First-principles data

Within PBE+D3(BJ), a 2D slab of BiSb₅Te₉ [Cm, monoclinic] (2L) is found to have a cleavage energy of 0.46 J/m^2.
Within optB88-vdW, TiSnS4 [C2/m] is found to have a formation enthalpy of -1.00 eV/atom.
A thin (100)-oriented layer of In₂NP (film thickness ~8 Å, plane indexed on the ordered lattice, As replacing the outermost P atoms) was studied in r²SCAN+D4, where its computed E_g equals 1.17 eV.
Within GGA-PBEsol, the (010) surface plane of ordered Ta₀.₅Nb₀.₅B [Amm2, orthorhombic] (film thickness 8.2 Å) is found to have a surface energy σ of 4.36 J/m^2.
Within GGA-PBE, the (100) surface plane of Mo₂CoS₄ [C2/m, monoclinic] (film thickness 5.6 Å) is found to have an E_vac − E_F of 3.87 eV.
Hf substituting for Y in Ce2YO3 [P-3m1] (1 in 4) was studied in GGA-PBEsol (remark: doubtful), where its ΔE_sub equals 1.36 eV.
Within GFN1-xTB (tight binding), InGa₅P₃As₃ [Cm, monoclinic] is found to have a G_VRH of 33.33 GPa, an aggregate Young's modulus Y (VRH) of 85.38 GPa, a Poisson's ratio (Voigt–Reuss–Hill average) of 0.281 and an empirically predicted hardness H_V of 5.032 GPa.
The (001) surface plane of Cu₂As [P4/nmm, tetragonal] (film thickness 17.8 Å) was studied in GGA-PBEsol, where its electronic density of states near the Fermi level (within about 0.2 eV) equals 0.415 states/eV per atom.
Within GGA-PBEsol, the (010) surface plane of sinoite (disilicon dinitride oxide) (film thickness 11.1 Å) is found to have a computed lowest direct bandgap of 3.110 eV.
Within GGA-PBE, the (100) surface plane of B27 titanium monosilicide (film thickness 6.5 Å) (remark: doubtful) is found to have an electronic density of states near the Fermi level (within about 0.2 eV) of 0.587 states/eV per atom.
Within GGA-PBE, SnC₃Si₈ [Cm, monoclinic] is found to have a mean separation ⟨d⟩ between carbon and its 4 closest neighbors of 1.966 Å.
The (10-10) surface of Ta2NbC3 [P-3m1] (5.4 Å film) was studied in DFT-LDA, where its E_vac − E_F equals 4.53 eV.
A 2D slab of MoSTe [R3m, rhombohedral] (2L) was studied in DFT-LDA (remark: doubtful), where its E_vac − E_VBM equals 3.67 eV.
A neutral Au vacancy defect (Vac(Au)) (site 1 of 2) in Au₃Ag₃Sn₂ [Amm2, orthorhombic] (supercell size: 32 atoms, reference: pure elements) was studied in r²SCAN+rVV10+SOC (remark: doubtful: it includes the strain energy of another functional's geometry), where its defect formation energy equals 0.48 eV.
Within GGA-PBEsol, GeSi2O6 [C222] is found to have an a of 5.143 Å, a lattice parameter b of 9.048 Å, a c lattice constant of 5.669 Å, a volumetric mass density of 2.830 g/cm³, a mean nearest-neighbor separation of 1.630 Å and a mean separation ⟨d⟩ between germanium and its 4 closest neighbors of 1.731 Å.
Within GGA-PBEsol, the (11-20) surface of In3GaN3As [P3m1] (5.4 Å film) is found to have an E_vac − E_VBM of 4.82 eV.
ordered W₀.₂₅Mo₀.₇₅N [P-3m1, trigonal] was studied in RPBE, where its electronic density of states near the Fermi level (within about 0.4 eV) equals 0.425 states/eV per atom.
Within GGA-PBEsol, Au-site In (In(Au)) in B20 AuBe (6.25% In-doped) is found to have an electronic density of states near the Fermi level (within about 0.4 eV) of 0.135 states/eV per atom.
LaRhSi₃ [I4mm, tetragonal] was studied in GGA-PBEsol, where its electronic density of states near the Fermi level (within about 0.2 eV) equals 0.357 states/eV per atom.
Na₅Li [P-3m1, trigonal] was studied in PET-MAD-S 1.6 (machine-learned potential), where its S-wave velocity of the polycrystalline material equals 1.841 km/s and its elastic Debye temperature θ_D equals 187.6 K.
The (001) surface plane of Li₂Pt₃B [P4₃32, cubic] (film thickness 10.1 Å) was studied in r²SCAN+rVV10, where its E_vac − E_F equals 4.39 eV.
Within r2SCAN meta-GGA, Zn-site Ag (Ag(Zn)) (site 1 of 2) in ordered Mg₀.₅Zn₀.₅Te [R3m, rhombohedral] (on 1 of 8 sublattice sites) is found to have a ΔE_sub of 1.54 eV.
Within r2SCAN meta-GGA, Ge-site P (P(Ge)) (site 6 of 6) in ordered Si₀.₅Ge₀.₅ [P1, triclinic] (on 1 of 24 sublattice sites) (remark: doubtful) is found to have a ΔE_sub of 0.38 eV.
A 2D slab of 1T-SnSSe (2L) was studied in PBE+D3(BJ), where its cleavage energy equals 0.36 J/m^2.